Calculated properties

one Ne atom on free-standing graphene with a trivacancy by r2SCAN+rVV10 -> zero-point correction to the energy relative to the free gas (at the transition state for passing through) 0.049 eV